Computed values

[r2SCAN] orthorhombic InIr2Ca2 (Immm): D_calc = 8.709 g/cm³, mean NN distance = 2.769 Å, unit-cell parameter a = 4.304 Å, length of lattice vector b = 5.840 Å, c-axis lattice parameter = 8.792 Å, mean distance d_avg of the 4 nearest atoms from the In site = 2.725 Å
[r2SCAN] Al3BiTe2 (I4/mmm): D_calc = 5.978 g/cm³, mean NN distance = 2.886 Å, unit-cell parameter a = 4.160 Å, c-axis lattice parameter = 17.50 Å, mean distance d_avg of the 6 nearest atoms from the Al site = 2.933 Å
[r2SCAN] tetragonal BiO2 (I41/amd): D_calc = 7.590 g/cm³, mean NN distance = 2.219 Å, unit-cell parameter a = 4.250 Å, c-axis lattice parameter = 11.68 Å, shortest Bi–X distance (X any atom) = 2.219 Å
[PBEsol] cubic RhCdTe (F-43m): D_calc = 9.039 g/cm³, mean NN distance = 2.735 Å, unit-cell parameter a = 6.316 Å, mean distance d_avg of the 4 nearest atoms from the Cd site = 2.735 Å
[r2SCAN] orthorhombic CaCd3O4 (Cmmm): D_calc = 6.878 g/cm³, mean NN distance = 2.364 Å, unit-cell parameter a = 6.676 Å, length of lattice vector b = 9.470 Å, c-axis lattice parameter = 3.371 Å, mean distance d_avg of the 6 nearest atoms from the Cd site = 2.371 Å
[r2SCAN] monoclinic Nb6Al2MgC3 (Cc): D_calc = 6.222 g/cm³, mean NN distance = 2.359 Å, unit-cell parameter a = 5.384 Å, length of lattice vector b = 9.323 Å, c-axis lattice parameter = 14.40 Å, lattice parameter β (conventional cell) = 97.14 °
[HSE06+D3] orthorhombic CSe2 (Pbcn): D_calc = 2.765 g/cm³, mean NN distance = 1.687 Å, unit-cell parameter a = 6.338 Å, length of lattice vector b = 8.257 Å, c-axis lattice parameter = 7.802 Å, average Se-site bond length (first coordination sphere) = 1.687 Å
[PBEsol] K2AgAuS2 (Ama2): D_calc = 5.098 g/cm³, mean NN distance = 2.738 Å, unit-cell parameter a = 9.241 Å, length of lattice vector b = 14.85 Å, c-axis lattice parameter = 8.493 Å
[r2SCAN] rhombohedral Al4NAs2Sb (R3m): D_calc = 3.889 g/cm³, mean NN distance = 2.278 Å, unit-cell parameter a = 3.881 Å, c-axis lattice parameter = 38.65 Å, average Al-site bond length (first coordination sphere) = 2.395 Å
[r2SCAN] Mo2Y2O7 pyrochlore, (001) in-plane biaxial strain of -1%: D_calc = 5.969 g/cm³, mean NN distance = 2.072 Å, minimum first-shell distance around O = 2.018 Å, maximum first-shell O–neighbour separation r_max = 2.216 Å, relative change in the (001) interplanar spacing = 0.832 %
[PBEsol] Rh7Ge (Pmm2): D_calc = 12.00 g/cm³, mean NN distance = 2.665 Å, unit-cell parameter a = 4.360 Å, length of lattice vector b = 5.412 Å, c-axis lattice parameter = 4.652 Å, mean distance d_avg of the 12 nearest atoms from the Rh site = 2.686 Å
[r2SCAN+rVV10] monoclinic ZrSnSe3Te (Pm): D_calc = 5.652 g/cm³, mean NN distance = 2.705 Å, unit-cell parameter a = 6.489 Å, length of lattice vector b = 3.785 Å, c-axis lattice parameter = 6.875 Å, lattice parameter β (conventional cell) = 91.19 °
[HSE06] orthorhombic AlMg2SbN4 (Pmn21): D_calc = 4.214 g/cm³, mean NN distance = 1.946 Å, unit-cell parameter a = 6.483 Å, length of lattice vector b = 5.838 Å, c-axis lattice parameter = 5.276 Å, mean distance d_avg of the 4 nearest atoms from the Al site = 1.900 Å
[PBEsol] monoclinic Zr2HfGaN4 (P2/m): D_calc = 8.987 g/cm³, mean NN distance = 2.201 Å, unit-cell parameter a = 5.472 Å, length of lattice vector b = 3.121 Å, c-axis lattice parameter = 5.589 Å, lattice parameter β (conventional cell) = 109.6 °
[PBEsol] trigonal ZnCo8Nb3 (P3m1): D_calc = 9.412 g/cm³, mean NN distance = 2.428 Å, unit-cell parameter a = 4.671 Å, c-axis lattice parameter = 7.616 Å, average Co-site bond length (first coordination sphere) = 2.526 Å
[r2SCAN] B3 TiN: D_calc = 4.267 g/cm³, mean NN distance = 1.985 Å, unit-cell parameter a = 4.584 Å, shortest Ti–X distance (X any atom) = 1.985 Å [expt.: TiN (Fm-3m): density 5.43 g/cm³ (theoretical density)]
[PBEsol] orthorhombic Co5MoWTa (Amm2): D_calc = 12.88 g/cm³, mean NN distance = 2.494 Å, unit-cell parameter a = 4.185 Å, length of lattice vector b = 5.190 Å, c-axis lattice parameter = 8.972 Å, mean distance d_avg of the 12 nearest atoms from the Ta site = 2.605 Å
[r2SCAN] rhombohedral V5C4N (R-3m): D_calc = 5.944 g/cm³, mean NN distance = 2.059 Å, unit-cell parameter a = 2.925 Å, c-axis lattice parameter = 35.83 Å, mean distance d_avg of the 6 nearest atoms from the V site = 2.068 Å
[r2SCAN] monoclinic Ga4In2AsPSb4 (Cm): D_calc = 5.355 g/cm³, mean NN distance = 2.601 Å, unit-cell parameter a = 22.52 Å, length of lattice vector b = 4.308 Å, c-axis lattice parameter = 7.462 Å, lattice parameter β (conventional cell) = 109.3 °
[r2SCAN] Rb2N2F (C2/m): D_calc = 3.369 g/cm³, mean NN distance = 2.158 Å, unit-cell parameter a = 7.314 Å, length of lattice vector b = 3.999 Å, c-axis lattice parameter = 7.941 Å, lattice parameter β (conventional cell) = 112.3 °
[r2SCAN] tetragonal PtAgNi8La4Sb6 (I-42m): D_calc = 8.728 g/cm³, mean NN distance = 2.670 Å, unit-cell parameter a = 6.230 Å, c-axis lattice parameter = 20.18 Å, mean distance d_avg of the 4 nearest atoms from the Pt site = 2.504 Å
[r2SCAN] triclinic Ta7Hf2C6 (P1): D_calc = 14.34 g/cm³, mean NN distance = 2.190 Å, unit-cell parameter a = 5.483 Å, length of lattice vector b = 5.484 Å, c-axis lattice parameter = 7.757 Å, average Ta-site bond length (first coordination sphere) = 2.214 Å
[PBEsol] monoclinic Sn3Au8 (C2/m): D_calc = 15.34 g/cm³, mean NN distance = 2.818 Å, unit-cell parameter a = 9.159 Å, length of lattice vector b = 3.726 Å, c-axis lattice parameter = 12.30 Å, lattice parameter β (conventional cell) = 95.02 °
[r2SCAN] Pb6Hg2TeSSe6 (I4mm): D_calc = 8.282 g/cm³, mean NN distance = 2.931 Å, unit-cell parameter a = 6.149 Å, c-axis lattice parameter = 24.16 Å, mean distance d_avg of the 6 nearest atoms from the Hg site = 3.014 Å